Formula, Space group, Theory, Result
ordered Al0.5Ga0.5S, "Cm, #8", SevenNet-l3i5+D3(BJ) (machine-learned potential), Voigt–Reuss–Hill shear modulus 17.55 GPa; E_VRH 46.02 GPa; Hill-averaged Poisson ratio 0.311
Mg3MoO6, R3, MACE-MPA-0 (machine-learned potential), Voigt–Reuss–Hill shear modulus 67.61 GPa; E_VRH 173.9 GPa; c11 250.8 GPa; c12 106.5 GPa; c13 73.77 GPa; c33 217.3 GPa